| formula | system | theory | Bader charge of Al (ground state) [e] | change in the Bader charge of Al (from the perfect crystal) [e] |
|---|---|---|---|---|
| sapphire (aluminum(III) oxide) | N dopant on an O site adjacent to a N dopant on an O site, charge 0, atom: Al with 4 O at 1.80 to 2.19 Å and 2 N at 1.82 to 1.95 Å, 1.8 Å from the defect | r²SCAN | 2.48 | -0.03 |